- hydroxylated α-Al2O3 (0001) with a bridging OH density of 15.3 nm⁻², reaction O-H* + O-Al(acac)2* → (O)2Al(acac)* + Hacac (later ligand exchange; following O-H* + Al(acac)3 → O-Al(acac)2* + Hacac; the grafted Al is bonded to one O and two OH of the surface), calculated in a cell of 1.37 square nanometers: r2SCAN+rVV10 (remark: charges from the smooth valence density) Bader charge QB (reacting H, TS) 0.69 e, Bader charge QB (reacting Al, TS) 2.53 e
- hydroxylated (-111) surface of monoclinic HfO2, bearing 2.3 terminal and 2.3 bridging OH groups per square nanometre, reaction O-H* + Ga(NMe2)3 → O-Ga(NMe2)2* + HNMe2 (first ligand exchange), cell cross-section 1.31 nm² parallel to the surface: r2SCAN+rVV10 (remark: the reference surface relaxed to a lower form; the surface rearranged as it relaxed) QTAIM (Bader) charge of the reacting H atom at the transition state 0.57 e, QTAIM (Bader) charge of the reacting Ga atom at the transition state 1.76 e, QTAIM (Bader) charge of the reacting N atom at the transition state -1.20 e